| compound | space group | method | remark | ω_max(Γ) [cm-1] |
|---|---|---|---|---|
| SnPtS2Se2 | C2/m, No. 12 | SevenNet-0+D3(BJ) (machine-learned potential) | without LO-TO splitting | 296 |